GdTaO3 (P21, no. 4) was studied in r2SCAN, where its compression modulus equals 179 GPa.